With DFT (PBEsol), we obtain for Mo2GaC MAX phase (space group P63/mmc) (-0.8% uniaxial strain along [0001]) a V/N of 13.0 Å3/atom.
Calculations on Ta3WC4 (space group Pm-3m) with r2SCAN meta-GGA yield a V/N of 11.0 Å3/atom.